crystal & space group & system & functional & result \\
\hline
Zn5Pd6Fe & No. 12 & (100) face, film 19.6 angstroms in thickness & hybrid DFT (HSE06) & mean density of states in a window of roughly ±0.2 eV centred on E_F 0.233 states/eV per atom; spin polarization near the Fermi level 5.34 %; highest spin moment of any atom 3.588 Bohr magnetons \\
Al2Ag2La & No. 129 & neutral V_{Al} (5-fold site), 40 atoms per supercell & r2SCAN+SOC & mean density of states in a window of roughly ±0.4 eV centred on E_F 0.566 states/eV per atom \\